r2SCAN+rVV10 predicts that Si incorporated on the S sublattice in B1 PbS has a number of unpaired electrons in the -1 charge state of 1 and a number of unpaired electrons in the -2 charge state of 0.0.
r2SCAN predicts that an interstitial Mo solute atom in hydrogenated amorphous silicon carbonitride SiCN:H (21% H) (charge +1, Fermi level at mid-gap, mean over cells' lowest sites) (remark: not checked against measurements; the glass is a bond-switching model; the guest binds to a flaw of the glass in some cells; the glass settled further in some cells) has an E_sol (ref. bulk Mo) of 1.50 eV and a solution energy relative to an isolated Mo atom of -4.12 eV.
r2SCAN gives a Zn atom (neighbours O at 1.94, 1.95, 2.02 and 2.05 Å; nearest metal Ga at 2.97 Å; 2.21 Å from the defect) at interstitial H (charge +1; as a hydroxyl; nearest metals Zn at 2.2 Å, Zn at 2.6 Å, Ga at 2.7 Å, Ga at 2.8 Å and In at 2.9 Å) in amorphous In-Ga-Zn oxide (In:Ga:Zn = 1:2:1) (remark: not checked against measurements; a learned potential made the glass; without the cell's charged background, about 0.2 eV higher per unit of positive charge; with the core hole its sign may differ) an initial-state Zn 1s binding energy relative to the average for zinc in the defect-free film of 0.06 eV and a change in the atom's initial-state Zn 1s binding energy on introducing the defect of 0.48 eV.
r2SCAN predicts that an O atom (bonded to 2 Ga and 1 Zn; 1.93 Å from the defect) at an O vacancy (charge +2; the missing O was bonded to 1 Ga and 3 Zn; nearest metals Ga at 2.2 Å, Zn at 2.7 Å, Zn at 2.8 Å, Zn at 2.8 Å and Zn at 3.1 Å) in amorphous gallium zinc oxide with an atomic Ga:Zn ratio of 1:1 (remark: not checked against measurements; a learned potential made the glass; includes a lasting rearrangement of the glass; without the cell's charged background, about 0.2 eV higher per unit of positive charge; with the core hole its sign may differ) has an initial-state O 1s binding energy relative to the average for oxygen in the defect-free film of 0.56 eV and a change in the atom's initial-state O 1s binding energy on introducing the defect of 0.66 eV.